First-principles data

With PBEsol, we obtain for YbVO4 (space group I41/amd) a mean electron mass of 1.11 electron masses.